Calculated properties

interstitial H at the (114)[1-10] symmetric tilt grain boundary in C11b WSi2, most stable site, one solute atom per 0.82 nm² by r2SCAN -> distance from the H solute to the nearest W atom 1.92 Å, distance from the H solute to the nearest Si atom 2.29 Å, Bader partial charge of the H impurity atom -0.36 e, Voronoi atomic volume of segregated H 9.5 Å³